rhombohedral Cd4 O14 Sb1 Ta3 (space group R3̄m, no. 166) was studied in r2SCAN, where its volume equals 12.7 Å³ per atom.
Within r2SCAN, LaCu15CdZn8Ge7S32 (space group P-4) is found to have a volume of 19.1 Å³ per atom.
cubic Ba3 Ir2 Mg1 (space group Fd3̄m, no. 227) was studied in r²SCAN+rVV10, where its volume equals 27.3 Å³ per atom.
Within HSE06, monoclinic Mg2 O16 Sn2 Te1 Zn7 (space group C2, no. 5) is found to have a volume of 11.4 Å³ per atom.
Within r2SCAN, hexagonal Ir3 Y5 (space group P6₃/mcm, no. 193) is found to have a volume of 23.4 Å³ per atom.
Within r²SCAN+U+rVV10, orthorhombic Cu1 O4 Tc1 (space group Pbcn, no. 60) is found to have a volume of 11.2 Å³ per atom.
Within r²SCAN+rVV10, Li2Cr2O7 (space group C2/c) is found to have a volume of 12.6 Å³ per atom.
rhombohedral I3 In1 Pb1 (space group R3̄, no. 148) was studied in HSE06+D3, where its volume equals 43.0 Å³ per atom.
Ba2AgAs (space group R-3m) was studied in r²SCAN+rVV10, where its volume equals 39.0 Å³ per atom.
Within r2SCAN, hexagonal Cl1 Eu3 F6 (space group P6₃/m, no. 176) is found to have a volume of 16.4 Å³ per atom.
tetragonal Ni3 P3 Zr1 (space group I4/mmm, no. 139) was studied in r2SCAN, where its volume equals 13.6 Å³ per atom.
Within r²SCAN+U, triclinic In1 Mn2 O6 Sb1 (space group P1̄, no. 2) is found to have a volume of 12.6 Å³ per atom.
Within r²SCAN+rVV10, BeGeSb2 (space group I-42d) is found to have a volume of 25.1 Å³ per atom.
Within revTPSS, tetragonal Al4 Ir2 Re1 (space group I4₁/amd, no. 141) is found to have a volume of 13.7 Å³ per atom.
Within HSE06, trigonal Al1 Cu2 Ga1 O4 (space group P3̄m1, no. 164) is found to have a volume of 10.5 Å³ per atom.
Within r2SCAN, orthorhombic La1 O4 Si1 Te1 Y1 (space group Pbcm, no. 57) is found to have a volume of 15.7 Å³ per atom.